r²SCAN+rVV10 predicts that a (001)-oriented polar orthorhombic Hf₀.₅Zr₀.₅O₂ film (space group Pca2_1) between two short-circuited RuAl(110) electrodes (8 cation planes thick, ordered alloy, CsCl-type RuAl strained to fit the film, abrupt single-domain model, polarization counted from cubic fluorite, with 1 O added for each outermost cation at its top interface, polarized toward the top interface, planes counted from the interface that the polarization points away from) (remark: not checked against measurements) has a cation ⟨q_Bader⟩ in cation layer 1 of 2.49 e, a cation ⟨q_Bader⟩ in cation layer 2 of 2.67 e, a cation ⟨q_Bader⟩ in cation layer 3 of 2.67 e, a cation ⟨q_Bader⟩ in cation layer 4 of 2.67 e, a cation ⟨q_Bader⟩ in cation layer 5 of 2.67 e and a cation ⟨q_Bader⟩ in cation layer 6 of 2.67 e.
r²SCAN+rVV10 predicts that a shorted capacitor of wurtzite Al0.67Sc0.33N (0001) between Al(111) electrodes (8 cation planes thick, ordered alloy with zigzag chains of the rarer cation, fcc Al strained to fit the film, abrupt single-domain model, polarized from bottom to top, with one N vacancy in the layer of cation plane 7 from the bottom, one per 55 Å², neutral cell, planes counted from the interface that the polarization points away from) (remark: not checked against measurements; an electrode reconstructed) has a cation ⟨q_Bader⟩ in cation layer 1 of 2.22 e, a cation ⟨q_Bader⟩ in cation layer 2 of 2.23 e, a cation ⟨q_Bader⟩ in cation layer 3 of 2.23 e, a cation ⟨q_Bader⟩ in cation layer 4 of 2.23 e, a cation ⟨q_Bader⟩ in cation layer 5 of 2.23 e and a cation ⟨q_Bader⟩ in cation layer 6 of 2.21 e.
r²SCAN+rVV10 gives a parallel-plate capacitor of wurtzite-type Al₀.₆₇Sc₀.₃₃N(0001) with both Mo(110) plates grounded (8 cation planes thick, ordered alloy with zigzag chains of the rarer cation, bcc Mo strained to fit the film, abrupt single-domain model, polarized from bottom to top, with one N vacancy in the layer of cation plane 2 from the bottom, one per 83 Å², neutral cell, planes counted from the interface that the polarization points away from) (remark: not checked against measurements) a cation ⟨q_Bader⟩ in cation layer 1 of 2.16 e, a cation ⟨q_Bader⟩ in cation layer 2 of 2.07 e, a cation ⟨q_Bader⟩ in cation layer 3 of 2.23 e, a cation ⟨q_Bader⟩ in cation layer 4 of 2.22 e, a cation ⟨q_Bader⟩ in cation layer 5 of 2.22 e and a cation ⟨q_Bader⟩ in cation layer 6 of 2.23 e.
r²SCAN+rVV10 predicts that the SrMoO₃(001)/BaTiO₃(001)/SrRuO₃(001) stack, listed top to bottom, with both electrodes SrO-terminated and tetragonal P4mm BaTiO₃, short-circuited (17 cation planes thick, ending in TiO2, cubic perovskite SrRuO3 and cubic perovskite SrMoO3 strained to fit the film, abrupt single-domain model, polarized away from the top interface, planes counted from the interface that the polarization points away from) (remark: not checked against measurements) has a cation ⟨q_Bader⟩ in cation layer 1 of 2.29 e, a cation ⟨q_Bader⟩ in cation layer 2 of 1.56 e, a cation ⟨q_Bader⟩ in cation layer 3 of 2.29 e, a cation ⟨q_Bader⟩ in cation layer 4 of 1.56 e, a cation ⟨q_Bader⟩ in cation layer 5 of 2.29 e and a cation ⟨q_Bader⟩ in cation layer 6 of 1.56 e.
r²SCAN+rVV10 gives a short-circuited TiN(111)/Al₀.₆₇Sc₀.₃₃N(0001)/TiN(111) capacitor with a wurtzite film and Ti-terminated electrodes (8 cation planes thick, ordered alloy with zigzag chains of the rarer cation, rock-salt TiN strained to fit the film, single domain, with Si in place of all the outermost cations at its top interface, polarized toward the top interface, planes counted from the interface that the polarization points away from) (remark: not checked against measurements; the electrode is strained by up to 5.6%) a cation ⟨q_Bader⟩ in cation layer 1 of 2.15 e, a cation ⟨q_Bader⟩ in cation layer 2 of 2.23 e, a cation ⟨q_Bader⟩ in cation layer 3 of 2.23 e, a cation ⟨q_Bader⟩ in cation layer 4 of 2.22 e, a cation ⟨q_Bader⟩ in cation layer 5 of 2.22 e and a cation ⟨q_Bader⟩ in cation layer 6 of 2.23 e.
r²SCAN+rVV10 gives a ferroelectric Pca2_1 Hf₀.₅Zr₀.₅O₂(001) film sandwiched between W(110) electrodes under short-circuit conditions (8 cation monolayers, chemically ordered alloy, epitaxially strained bcc W, ideal abrupt monodomain, nonpolar reference cubic fluorite, P up from the bottom to the top electrode, single interstitial H between cation planes 2 and 3 (from the bottom), one per 79 Å² of cell area, charge-neutral, planes counted from the interface P points away from (the bottom)) (remark: not checked against measurements) a cation ⟨q_Bader⟩ in cation layer 1 of 2.42 e, a cation ⟨q_Bader⟩ in cation layer 2 of 2.66 e, a cation ⟨q_Bader⟩ in cation layer 3 of 2.66 e, a cation ⟨q_Bader⟩ in cation layer 4 of 2.67 e, a cation ⟨q_Bader⟩ in cation layer 5 of 2.67 e and a cation ⟨q_Bader⟩ in cation layer 6 of 2.67 e.
r²SCAN+rVV10 predicts that a zero-bias (short-circuit) capacitor with Pt(110) contacts on both faces of a P42/nmc ZrO₂(100) layer (8 cation planes thick, clamped to the polar phase's lattice, pseudocubic indices, fourfold axis in the plane along the polar phase's long axis, fcc Pt strained to fit the film, abrupt single-domain model, planes counted from an interface, mean of both sides) (remark: not checked against measurements; the electrode is strained by up to 5.3%; an electrode reconstructed) has a cation ⟨q_Bader⟩ in cation layer 1 of 2.56 e, a cation ⟨q_Bader⟩ in cation layer 2 of 2.68 e, a cation ⟨q_Bader⟩ in cation layer 3 of 2.68 e and a cation ⟨q_Bader⟩ in cation layer 4 of 2.68 e.
r²SCAN+rVV10 predicts that a ferroelectric Pca2_1 Hf₀.₅Zr₀.₅O₂(001) film sandwiched between Ru(0001) electrodes under short-circuit conditions (8 cation planes thick, ordered alloy, hcp Ru strained to fit the film, abrupt single-domain model, polarization counted from cubic fluorite, polarized from bottom to top, with one O moved from the film's outermost layer into the electrode at the bottom interface, one per 79 Å², neutral cell, planes counted from the interface that the polarization points away from) (remark: not checked against measurements; the electrode is strained by up to 5.9%) has a cation ⟨q_Bader⟩ in cation layer 1 of 2.53 e, a cation ⟨q_Bader⟩ in cation layer 2 of 2.67 e, a cation ⟨q_Bader⟩ in cation layer 3 of 2.67 e, a cation ⟨q_Bader⟩ in cation layer 4 of 2.67 e, a cation ⟨q_Bader⟩ in cation layer 5 of 2.67 e and a cation ⟨q_Bader⟩ in cation layer 6 of 2.67 e.
r²SCAN+rVV10 predicts that ferroelectric orthorhombic (Pca2_1) HfO₂(001) sandwiched between short-circuited Co-terminated CoSi₂(001) electrodes (8 cation planes thick, fluorite-type CoSi2 strained to fit the film, abrupt single-domain model, polarization counted from cubic fluorite, polarized from bottom to top, with one O moved from the film's outermost layer into the electrode at the bottom interface, one per 52 Å², neutral cell, planes counted from the interface that the polarization points away from) (remark: not checked against measurements; the electrode is strained by up to 5.6%) has a cation ⟨q_Bader⟩ in cation layer 1 of 2.51 e, a cation ⟨q_Bader⟩ in cation layer 2 of 2.65 e, a cation ⟨q_Bader⟩ in cation layer 3 of 2.66 e, a cation ⟨q_Bader⟩ in cation layer 4 of 2.66 e, a cation ⟨q_Bader⟩ in cation layer 5 of 2.66 e and a cation ⟨q_Bader⟩ in cation layer 6 of 2.66 e.
r²SCAN+rVV10 gives a ferroelectric Pca2_1 ZrO₂(111) film sandwiched between Ru(0001) electrodes under short-circuit conditions (6 cation planes thick, hcp Ru strained to fit the film, abrupt single-domain model, polarization counted from cubic fluorite, polarized from bottom to top, with one O vacancy just under cation plane 3 from the bottom (by its place in the cubic fluorite), on a site that is threefold in the bulk, one per 46 Å², neutral cell, planes counted from the interface that the polarization points away from) (remark: not checked against measurements) a cation ⟨q_Bader⟩ in cation layer 1 of 2.52 e, a cation ⟨q_Bader⟩ in cation layer 2 of 2.66 e, a cation ⟨q_Bader⟩ in cation layer 3 of 2.66 e, a cation ⟨q_Bader⟩ in cation layer 4 of 2.67 e, a cation ⟨q_Bader⟩ in cation layer 5 of 2.68 e and a cation ⟨q_Bader⟩ in cation layer 6 of 2.47 e.
r²SCAN+rVV10 predicts that a short-circuited CoAl(110)/wurtzite AlN(0001)/CoAl(110) capacitor (8 cation planes thick, CsCl-type CoAl strained to fit the film, abrupt single-domain model, polarized from bottom to top, with one N vacancy in the outermost layer at the bottom interface, one per 42 Å², neutral cell, planes counted from the interface that the polarization points away from) (remark: not checked against measurements) has a cation ⟨q_Bader⟩ in cation layer 1 of 2.21 e, a cation ⟨q_Bader⟩ in cation layer 2 of 2.40 e, a cation ⟨q_Bader⟩ in cation layer 3 of 2.40 e, a cation ⟨q_Bader⟩ in cation layer 4 of 2.40 e, a cation ⟨q_Bader⟩ in cation layer 5 of 2.40 e and a cation ⟨q_Bader⟩ in cation layer 6 of 2.40 e.
r²SCAN+rVV10 gives a shorted capacitor of wurtzite Al0.86B0.14N (0001) between Ta-ended TaN(111) electrodes (8 cation planes thick, ordered alloy with zigzag chains of the rarer cation, rock-salt TaN strained to fit the film, single domain, planes counted from the interface that the polarization points away from) (remark: not checked against measurements; an interface reacted) a cation ⟨q_Bader⟩ in cation layer 1 of 2.35 e, a cation ⟨q_Bader⟩ in cation layer 2 of 2.36 e, a cation ⟨q_Bader⟩ in cation layer 3 of 2.36 e, a cation ⟨q_Bader⟩ in cation layer 4 of 2.36 e, a cation ⟨q_Bader⟩ in cation layer 5 of 2.36 e and a cation ⟨q_Bader⟩ in cation layer 6 of 2.36 e.
r²SCAN+rVV10 gives a ferroelectric Pca2_1 Hf₀.₅Zr₀.₅O₂(001) film sandwiched between Mo(110) electrodes under short-circuit conditions (8 cation planes thick, ordered alloy, bcc Mo strained to fit the film, abrupt single-domain model, polarization counted from cubic fluorite, with Al in place of the metal of the electrode's first plane at its top interface, polarized toward the top interface, planes counted from the interface that the polarization points away from) (remark: not checked against measurements) a cation ⟨q_Bader⟩ in cation layer 1 of 2.43 e, a cation ⟨q_Bader⟩ in cation layer 2 of 2.67 e, a cation ⟨q_Bader⟩ in cation layer 3 of 2.67 e, a cation ⟨q_Bader⟩ in cation layer 4 of 2.67 e, a cation ⟨q_Bader⟩ in cation layer 5 of 2.67 e and a cation ⟨q_Bader⟩ in cation layer 6 of 2.67 e.
r²SCAN+rVV10 gives a shorted metal-ferroelectric-metal structure of Pca2_1 Hf₀.₅Zr₀.₅O₂(001) with Ti-terminated TiN(111) as top and bottom electrodes (8 cation planes thick, ordered alloy, rock-salt TiN strained to fit the film, abrupt single-domain model, polarization counted from cubic fluorite, with Mo in place of the metal of the electrode's first plane at its top interface, polarized toward the top interface, planes counted from the interface that the polarization points away from) (remark: not checked against measurements) a cation ⟨q_Bader⟩ in cation layer 1 of 2.24 e, a cation ⟨q_Bader⟩ in cation layer 2 of 2.66 e, a cation ⟨q_Bader⟩ in cation layer 3 of 2.67 e, a cation ⟨q_Bader⟩ in cation layer 4 of 2.67 e, a cation ⟨q_Bader⟩ in cation layer 5 of 2.67 e and a cation ⟨q_Bader⟩ in cation layer 6 of 2.67 e.